Task: estimate the vdW-DF-cx result for AgCuNiSn (space group Ama2).
Answer: density of states within about 0.2 eV of the Fermi level 0.399 states/eV per atom

Task: estimate the HSE06 result for a neutral bismuth-on-platinum antisite (site 4 of 4) in BiPt9Sn2 (space group P4/mmm) (24-atom supercell, elemental reference states) (remark: doubtful: it includes the strain energy of another functional's geometry).
Answer: formation energy 2.23 eV